Q: What does B2GP-PLYP-D3(BJ)//ωB97X-D3(BJ) give for the gas-phase dissociative electron attachment e⁻ + IrCp(CO)(PH3) → Ir(CO)(PH3) + Cp⁻ (remark: not checked against measurements)?
A: The thermochemical reaction threshold ΔE(0 K) is 2.34 eV.